{"formula": "SrMgAgAl2 intermetallic", "sg": "#44", "case": "neutral V_Sr defect, 25-atom host supercell, chemical potentials taken from the elemental phases", "xc": "mBEEF", "remark": "doubtful: it includes the strain energy of another functional's geometry", "E_form [eV]": 3.17}
{"formula": "Sb3AsS6", "case": "neutral V_As defect in a sheet, 40-atom host supercell, chemical potentials taken from the elemental phases", "xc": "PBEsol", "E_form [eV]": 1.86}
{"formula": "Pd5Au2Cu intermetallic", "sg": "#55", "case": "neutral V_Pd defect (site 1 of 3), 32-atom host supercell, chemical potentials taken from the elemental phases", "xc": "HSE06", "remark": "doubtful: it includes the strain energy of another functional's geometry", "E_form [eV]": 1.34}
{"formula": "MgAg3 intermetallic", "sg": "#12", "case": "neutral V_Ag defect (site 1 of 3), silver-rich, 32 atoms/cell", "xc": "HSE06", "remark": "doubtful: it includes the strain energy of another functional's geometry", "E_form [eV]": 0.84}
{"formula": "SnPt3S4Se4", "sg": "#156", "case": "neutral Sn_Pt defect (site 2 of 3), 36-atom host supercell, chemical potentials taken from the elemental phases", "xc": "rVV10", "E_form [eV]": 0.12}
{"formula": "magnesium zirconium oxide (Mg2ZrO4)", "sg": "#227", "case": "neutral V_Mg defect, 28-atom host supercell, chemical potentials taken from the elemental phases", "xc": "r2SCAN", "E_form [eV]": 9.83}
{"formula": "Fe3PtNi4", "sg": "R-3m", "case": "neutral Pt-on-Fe antisite, 32-atom cell, from the pure elements", "xc": "r2SCAN+rVV10", "remark": "doubtful: it includes the strain energy of another functional's geometry", "E_form [eV]": -0.30}
{"formula": "titanium niobium germanide (Ti2NbGe2)", "sg": "#127", "case": "neutral V_Ge defect, 40-atom host supercell, chemical potentials taken from the elemental phases", "xc": "OFR2", "remark": "doubtful: it includes the strain energy of another functional's geometry", "E_form [eV]": 3.21}
{"formula": "Mg2ScZn intermetallic", "sg": "#216", "case": "neutral V_Zn defect, 32-atom host supercell, chemical potentials taken from the elemental phases", "xc": "LDA", "remark": "doubtful", "E_form [eV]": 1.84}
{"formula": "InAl7P4As4", "sg": "Pm", "case": "neutral As-on-Al antisite (site 7 of 7), 32-atom cell, from the pure elements", "xc": "PBEsol", "E_form [eV]": 2.23}
{"formula": "Y3CoAl3Sn2 intermetallic", "sg": "#157", "case": "neutral V_Al defect, 27-atom host supercell, chemical potentials taken from the elemental phases", "xc": "PBEsol", "E_form [eV]": 2.03}
{"formula": "copper indium aluminum oxide (CuInAl4O8)", "sg": "#216", "case": "neutral Al_In defect, 56-atom host supercell, chemical potentials taken from the elemental phases", "xc": "PBEsol", "E_form [eV]": -3.44}
{"formula": "ScOF (scandium oxyfluoride)", "sg": "#70", "case": "neutral V_F defect, 48-atom host supercell, chemical potentials taken from the elemental phases", "xc": "r2SCAN", "E_form [eV]": 6.49}
{"formula": "silver copper tin telluride (AgCuSnTe3)", "sg": "#11", "case": "neutral Te_Sn defect, 24-atom host supercell, chemical potentials taken from the elemental phases", "xc": "r2SCAN", "E_form [eV]": 0.56}
{"formula": "ZrPtSe4", "sg": "C2/m", "case": "neutral Pt interstitial, 36-atom cell, from the pure elements", "xc": "rVV10", "E_form [eV]": 0.65}
{"formula": "HfPtGe", "sg": "Pnma", "case": "neutral Pt interstitial, 24-atom cell, from the pure elements", "xc": "HSE06", "remark": "doubtful: it includes the strain energy of another functional's geometry", "E_form [eV]": 4.40}
{"formula": "Co7Ni2 intermetallic", "sg": "#162", "case": "neutral V_Co defect (next to 6 Co and 6 Ni), nickel-rich, 27 atoms/cell", "xc": "r2SCAN+rVV10", "E_form [eV]": 2.06}
{"formula": "CuGePSe", "sg": "#160", "case": "neutral V_Ge defect, 28-atom host supercell, chemical potentials taken from the elemental phases", "xc": "PBEsol", "E_form [eV]": 1.83}
{"formula": "Ta4Mo3Ir intermetallic", "sg": "#47", "case": "neutral V_Ta defect (next to 2 Ir and 6 Mo), 32-atom host supercell, chemical potentials taken from the elemental phases", "xc": "HSE06", "remark": "doubtful: it includes the strain energy of another functional's geometry", "E_form [eV]": 5.19}
{"formula": "rhodium nickel silicide (Rh4NiSi2)", "sg": "#166", "case": "neutral Si_Ni defect, 28-atom host supercell, chemical potentials taken from the elemental phases", "xc": "HSE06", "remark": "doubtful: it includes the strain energy of another functional's geometry", "E_form [eV]": -2.39}
{"formula": "Sn3Ge2Si2", "sg": "P1", "case": "neutral Ge vacancy (site 2 of 4), 28-atom cell, from the pure elements", "xc": "optPBE-vdW", "remark": "doubtful: it includes the strain energy of another functional's geometry", "E_form [eV]": 0.40}
{"formula": "niobium tungsten chromium nitride (NbW4CrN6)", "sg": "#187", "case": "neutral V_W defect (site 2 of 2), 48-atom host supercell, chemical potentials taken from the elemental phases", "xc": "SevenNet-0 (machine-learned potential)", "remark": "not the ground state", "E_form [eV]": 0.35}
{"formula": "Si6CGe5", "sg": "#21", "case": "neutral Ge_i defect, 24-atom host supercell, chemical potentials taken from the elemental phases", "xc": "mBEEF", "remark": "doubtful: it includes the strain energy of another functional's geometry", "E_form [eV]": 3.48}
{"formula": "magnesium cadmium selenide (MgCd2Se3)", "sg": "#8", "case": "neutral Mg_i defect, 24-atom host supercell, chemical potentials taken from the elemental phases", "xc": "r2SCAN+rVV10", "E_form [eV]": 1.42}